{"compound": "La2EuRh2Te2", "space_group": "R-3m", "method": "PBE", "largest atomic moment [μB]": 6.80, "magnetisation [T]": 0.39, "size of the spin polarisation at Fermi level [%]": 83, "lead of parallel spins over the best other order [meV per magnetic atom]": 1}